Calculated properties

Sr(N₃)₂ (strontium azide) (Fddd); DFT (PBEsol); volume: 14.7 Å³/atom